Computed values

## AlN (#186), hexagonal wurtzite, shear plane (10-11), shear direction [-12-10], cell otherwise free to deform
RPBE results
remark: the same calculation in r2SCAN missed its lab check
ideal shear strength (first peak of the true stress): 20.9 GPa